magnesium lanthanum titanium oxide MgLa2TiO6 in P2_1/c, +1.5% shear deformation between [010] and [100]; GGA-PBEsol (remark: doubtful); directionally averaged hole effective mass (harmonic mean) 1.148 m_0
molybdenum chromium carbide MoCrC2 in P6_3/mmc, biaxially strained by +0.5% in the (0001) plane; GGA-PBEsol; (0001) out-of-plane strain -0.248 %